Simulation summary

Within DFT-r2SCAN, an Ag-for-Zn substitution in MgZnO2 [Pmc21] (an ordered alloy) is found to have a minimum Ag–O interatomic distance in charge state +1 of 2.12 Å, an Ag dopant offset from the lattice site at q = +1 of 0.12 Å, a minimum Ag–O interatomic distance in charge state 0 of 2.16 Å, an Ag dopant offset from the lattice site at q = 0 of 0.09 Å, a minimum Ag–O interatomic distance in charge state -1 of 2.28 Å and an Ag dopant offset from the lattice site at q = -1 of 0.03 Å.
Within DFT-HSE06, an Ag interstitial in HfSiO4 [I41/amd] is found to have a minimum Ag–O interatomic distance in charge state +3 of 1.92 Å, a minimum Ag–O interatomic distance in charge state +2 of 2.00 Å, a minimum Ag–O interatomic distance in charge state +1 of 2.13 Å and a minimum Ag–O interatomic distance in charge state -1 of 2.23 Å.
Within DD-RSH-CAM, an Ag-for-Mg substitution in normal spinel MgAl2O4 is found to have a minimum Ag–O interatomic distance in charge state +2 of 2.02 Å, an Ag dopant offset from the lattice site at q = +2 of 0.00 Å, a minimum Ag–O interatomic distance in charge state +1 of 2.01 Å, an Ag dopant offset from the lattice site at q = +1 of 0.09 Å, a minimum Ag–O interatomic distance in charge state 0 of 1.98 Å and an Ag dopant offset from the lattice site at q = 0 of 0.06 Å.